Calculated properties

CaY4As4 in I4/mmm, #139; r2SCAN; ΔHf: -1.58 eV atom⁻¹